Calculations on YMgPd4In2 (space group R-3m, rhombohedral) with r²SCAN yield a resistivity times mean free path along worst axis of 20.4 ×10⁻¹⁶ Ω m².